Calculated properties

- MgHfNiCu in F-43m, Co substituting for Cu, 1 in 8: GGA-PBEsol density of states within about 0.4 eV of the Fermi level 0.637 states/eV per atom
- LaZn$_5$Ga$_7$ in C2, no. 5, V$_{\mathrm{Zn}}^{0}$ defect (next to 7 Ga and 3 Zn), 26-atom cell: r²SCAN+SOC density of states within about 0.4 eV of the Fermi level 0.326 states/eV per atom